Computed values

crystal & case & method & remark & quadrupole coupling C_Q of ⁷¹Ga [MHz] \\
\hline
amorphous InGaZnO4 (a-InGaZnO4) & Ga atom (bonded to 4 O; 3.54 Å from the defect) at an O vacancy holding one H (charge +1; as H on metal; the missing O was bonded to 1 In, 2 Ga and 1 Zn; nearest metals Zn at 2.0 Å, Ga at 2.2 Å, In at 2.3 Å, Zn at 3.3 Å and Ga at 3.4 Å) & HSE06 on r2SCAN geometries & such values missed their lab check; a learned potential made the glass; includes a lasting rearrangement of the glass & -16.8 \\